## product complex of the gas-phase ligand exchange Rh(hfac)(CO)2 + Al(CH3)2Cl → RhCl(CO)2 + Al(hfac)(CH3)2, singlet; hfac: hexafluoroacetylacetonate
ωB97X-D3(BJ) results
aluminum–oxygen distance for the bond that the reaction forms: 1.88 Å
Mayer bond order of the new Al–O bond made by the reaction: 1.29

## reactant complex of the gas-phase protolysis Al(CH3CH(CH3)O)(CH3)2 + CH3CH2OH → Al(CH3CH2O)(CH3)2 + CH3CH(CH3)OH, singlet
ωB97X-D3(BJ) results
length of the Al–O bond that is cleaved in the reaction: 1.75 Å
Al–O Mayer BO (bond cleaved in the reaction): 0.94
length of the H–O bond that is cleaved in the reaction: 0.97 Å
H–O Mayer BO (bond cleaved in the reaction): 0.90
aluminum–oxygen distance for the bond that the reaction forms: 1.98 Å
Mayer bond order of the new Al–O bond made by the reaction: 0.47